Calculated properties

At the DFT (r2SCAN) level, LiCuMn5Te8 [P-42m] (anion: Te) shows a hydrolysis reaction energy ΔE for H2Te generation of -0.01 eV per H₂O.